HSE predicts that the (1 1 0) surface of NbMo (Fd-3m) (9.0 Å film) (remark: doubtful: it includes the strain energy of another functional's geometry) has a surface energy γ of 2.76 J m⁻².

GGA-PBEsol gives a (001) film of Ba2PdGa2 (about 11 Å thick (on the ordered crystal's own axes), with Cd for the outermost Ga) a DOS near EF (about ±0.2 eV) of 0.852 states/eV per atom.

HSE06+D3(BJ) predicts that a neutral vacant nitrogen site (Va_{N}) in C3N (Cmmm) (32-atom cell, C-rich) (remark: doubtful: it includes the strain energy of another functional's geometry) has a formation energy E_f of 4.84 eV.

PET-OMat-S+D3(BJ) (machine-learned potential) gives the (0 1 0) surface of ordered CdS0.2Te0.8 (Cm) (6.8 Å film) a surface energy γ of 0.40 J m⁻².

MACE-MPA-0 (machine-learned potential) gives CoCrP2 (Pmc21) (remark: without LO-TO splitting) a highest-frequency Γ mode without LO–TO splitting of 373 1/cm.

HISS gives the (101) surface of HfTi2Al4 (I4/mmm) (16.6 Å film) (remark: doubtful: it includes the strain energy of another functional's geometry) a surface energy γ of 1.95 J m⁻².

HSE gives CsCaMnCl6 (C2) a largest local magnetic moment (spin contribution) of 3.852 μB.

r²SCAN gives the (0 0 1) surface of TiTa5W6 (Immm) (20.3 Å film) a surface energy γ of 3.03 J m⁻².